Computed values

1. FeCo5(110) surface in P4/mmm, No. 123, 6.9 Å thick layer: rev-vdW-DF2 N(E) within ~0.2 eV of EF 1.249 states/eV per atom, spin polarization ratio near the Fermi energy -69.99 %, maximum spin magnetic moment on a single atom 2.829 μB
2. Hf2PtSe4S2 in Cm, No. 8: HSE06+D3 ρ_calc 7.337 g/cc, mean nearest-neighbour (NN) spacing 2.510 Å, a 18.49 Å, b-axis length 3.687 Å, c 6.192 Å, interaxial angle β in the conventional cell 91.96 deg
3. Hf3Ti2Pt3 in P63/mcm: DFT-r2SCAN a 8.042 Å, c 5.113 Å
4. MnCo3Al4(110) surface in P4/mmm, No. 123, 8.0 Å thick layer: DFT-PBEsol mean nearest-neighbour (NN) spacing 2.417 Å, extent of the slab's atomic coordinates along the surface normal 6.232 Å, minimum interatomic distance 2.374 Å
5. RbPd2F5 in Imma, neutral Rb vacancy, 32-atom cell, from the pure elements: DFT-HSE06 (remark: doubtful: it includes the strain energy of another functional's geometry) ΔEf 4.00 eV
6. ZnN6 in C2, No. 5, Cl atom occupying a Zn lattice site (Cl_{Zn}), with 12.5% chlorine: DFT-r2SCAN total spin magnetic moment of the cell 1 μB, maximum spin magnetic moment on a single atom 0.145 μB
7. Ag3CuAl3(110) surface in I4mm, No. 107, 8.4 Å thick layer: DFT-r2SCAN N(E) within ~0.2 eV of EF 0.271 states/eV per atom
8. MgV2Ga4 in I4/mmm, Mo substituting for V, 1 in 8: DFT-r2SCAN (remark: doubtful: the cells may be in different spin or electronic states, so their differences needn't come from the stated change) a 6.484 Å, c 5.293 Å, average nearest-neighbor distance at the 10-coordinate dopant site 2.691 Å, volumetric strain based on volume per atom 3.263 %
9. AgZn2Ga(11-20) surface in R3m, No. 160, 7.3 Å thick layer: DFT-r2SCAN workfunction 4.14 eV
10. K2ThAu2Te4(100) surface in C2/m, No. 12, 8.1 Å thick layer: DFT-HSE06 ionization potential (IP) 4.68 eV
11. CoAl3 in P42/mnm, neutral Al-on-Co antisite, 32-atom cell: rMS-RPBEl N(E) within ~0.4 eV of EF 0.359 states/eV per atom
12. iron disilicide in Cmce, No. 64, Ir atom occupying a Fe lattice site (Ir_{Fe}) (site 1 of 2), 1 of 8 replaced: DFT-PBEsol total spin magnetic moment of the cell 0.999 μB, maximum spin magnetic moment on a single atom 0.182 μB
13. Nb2CuSn in P4/mmm, No. 123, neutral Nb vacancy (V_{Nb}), cell size N_atoms = 32: DFT-PBEsol N(E) within ~0.4 eV of EF 0.560 states/eV per atom
14. Y2Pt4Ga3Si in P-4m2, No. 115, In atom occupying a Si lattice site (In_{Si}), 1 of 4 replaced: DFT-PBEsol ΔE_sub 0.92 eV
15. CsHO(100) surface in Pnma, No. 62, 4.4 Å thick layer: DFT (LDA) (remark: doubtful: it includes the strain energy of another functional's geometry) surface energy γ 0.22 J/m²
16. Li2TeS3(001) surface in P21/c, No. 14, 7.7 Å thick layer: SG4 ionization potential (IP) 5.44 eV
17. SnGe11 in R3, No. 146, As atom occupying a Ge lattice site (As_{Ge}) (site 2 of 7), 1 of 44 replaced: r2SCAN+D3(BJ) ΔE_sub 0.59 eV
18. MgY3Cu8 in Cm, No. 8, Au atom occupying a Cu lattice site (Au_{Cu}) (site 3 of 4), 1 of 24 replaced: DFT-PBEsol N(E) within ~0.4 eV of EF 0.592 states/eV per atom
19. V2W3N5 in P-6m2, No. 187, neutral vanadium vacancy (Vac_{V}), 40-atom host supercell, chemical potentials taken from the elemental phases: PET-OMAD-S (machine-learned potential) ΔEf 2.67 eV
20. In3Al2N2P3(11-20) surface in R3m, No. 160, 3.8 Å thick layer: HSE12 ionization potential (IP) 6.39 eV
21. Ag3Cu4 in I4mm, No. 107: PET-MAD-S 1.6 (machine-learned potential) modulus of rigidity (Hill average) 38.57 GPa, Young's modulus E in the Hill approximation 103.7 GPa, second-order elastic constant C11 169.8 GPa, second-order elastic constant C12 70.61 GPa, second-order elastic constant C13 101.9 GPa, second-order elastic constant C33 117.9 GPa
22. strontium digermanide in Pnma, No. 62, neutral Sr vacancy (V_{Sr}) (11-fold site), cell size N_atoms = 24: RS-DDH computed largest energy gap near the Fermi level 0.401 eV, computed energy gap between occupied and unoccupied states 0.401 eV
23. RhCu5 in P4/mmm, No. 123: r2SCAN+SOC (remark: doubtful: it includes the strain energy of another functional's geometry) E_form 0.04 eV atom⁻¹
24. GdCu2In(110) surface in Fm-3m, No. 225, 7.0 Å thick layer: DFT-PBEsol N(E) within ~0.2 eV of EF 0.730 states/eV per atom, spin polarization ratio near the Fermi energy -14.40 %, maximum spin magnetic moment on a single atom 7.011 μB